First-principles data

initially clean Cu(111) surface with H at a coverage of 4.6 × 10¹⁴ cm⁻², recoil ejection of CuH from the surface, 5.276 eV outward recoil normal to the surface applied to all of CuH including shared ligands, one trajectory, 9 Cu-Cu, 1 Cu-H, 2 H-Cu bonds to the surface, Cu 0.91 Å below the highest atom, A = 0.66 nm², T = 0 K; r2SCAN molecular dynamics; peak restoring force F_max on CuH 2.28 eV/Å; outward z-displacement of CuH at the point of maximum force 1.93 Å; outgoing polar angle θ_out of CuH at the point of escape 10 deg; lateral center-of-mass kinetic energy of CuH upon detachment from the surface 0.01 eV; E_kin (rot. + vib.) of the outgoing CuH as it escapes the surface 0.16 eV; E_kin of the slab at the instant the ejected CuH clears the surface 0.31 eV